Calculated properties

InGaSe₂ (Cm, no. 8), sheet, 4L by r²SCAN+D3(BJ) => mean distance to the nearest neighbour 2.513 Å, height between the outermost atoms 17.95 Å, mean spacing of the layers 4.926 Å
Fe₂Ni₃, (001) film, ≈13-Å-thick layer, film plane {110} in the underlying cubic frame, outermost Ni exchanged for Co by PBE => mean distance to the nearest neighbour 2.464 Å, height between the outermost atoms 11.25 Å, distance from a replaced site to the nearest atom of the rest of the film 2.442 Å
TiNiGe (Pnma), (100) surface, 6.2 Å film by PBEsol => mean distance to the nearest neighbour 2.349 Å, distance between the film's outermost nuclei 5.314 Å, shortest distance between two atoms 2.260 Å
indium(II) sulfide (P6₃/mmc, no. 194), sheet, thickness 1 layer by r²SCAN+D3(BJ) => mean distance to the nearest neighbour 2.521 Å, height between the outermost atoms 5.142 Å, lattice constant a 3.864 Å
B2 CoFe (Pm3̄m, no. 221), (110)-oriented surface, 12.1-Å-thick slab by PBE => mean distance to the nearest neighbour 2.431 Å, distance between the film's outermost nuclei 10.11 Å, shortest distance between two atoms 2.365 Å
TiSnO₄ (Cmmm, no. 65), (100)-oriented surface, 10.0-Å-thick slab by PBE => mean distance to the nearest neighbour 1.954 Å, distance between the film's outermost nuclei 9.429 Å, shortest distance between two atoms 1.857 Å
MoSeTe (Pm, no. 6), sheet, thickness 1 layer by PBE+D3(BJ) => mean distance to the nearest neighbour 2.606 Å, height between the outermost atoms 10.44 Å, lattice constant a 3.314 Å, lattice constant b 6.177 Å
Ga₂AlP₂As (P3m1, no. 156), (112̄0)-oriented surface, 9.8-Å-thick slab by PBEsol => mean distance to the nearest neighbour 2.355 Å, distance between the film's outermost nuclei 8.506 Å, shortest distance between two atoms 2.313 Å
Ni₃In₂Sb₂, (001) film, ~10 Å thick, indexed on the ordered crystal's axes, outermost Ni replaced by Pd by PBE => mean distance to the nearest neighbour 2.635 Å, height between the outermost atoms 8.523 Å, distance from a replaced site to the nearest atom of the rest of the film 2.683 Å
ScVNO (R3m), (11-20) surface, 6.0 Å film by PBEsol (remark: doubtful) => mean distance to the nearest neighbour 1.968 Å, distance between the film's outermost nuclei 4.644 Å, shortest distance between two atoms 1.880 Å
SnGeSTe (R3m), (11-20) surface, 6.2 Å film by PBEsol => mean distance to the nearest neighbour 2.565 Å, distance between the film's outermost nuclei 4.254 Å, shortest distance between two atoms 2.444 Å
MgPbSSe (R3m, no. 160), (112̄0)-oriented surface, 6.1-Å-thick slab by PBE => mean distance to the nearest neighbour 2.588 Å, distance between the film's outermost nuclei 4.302 Å, shortest distance between two atoms 2.379 Å